Simulation summary

* Al5 As2 P3 in R3m, -2.4% isotropic strain within the (0001) plane: r²SCAN strain perpendicular to the (0001) plane 1.237 %
* I6 Na2 Pt1 in R-3, uniaxial strain ∥ [11-20]: +1.5%: optB86b-vdW computed lowest direct bandgap 1.284 eV
* Al3 As2 Ga1 P2 in Amm2, uniaxial strain ∥ [100]: -0.8%: GGA-PBEsol (remark: without LO-TO splitting) ω_max(Γ) 418 1/cm
* As4 Cs3 H4 Rb1 in P1: r2SCAN+D4 volume 28.1 Å^3/atom